the CHCHCHCHCO/Pt(111) adsorption system was studied in rev-vdW-DF2, where its shortest C–Pt bond length between adsorbate and surface equals 2.00 angstrom, its length of the longest C-C bond within the adsorbed species equals 1.50 angstrom and its d_C–O of the adsorbed species equals 1.20 angstrom.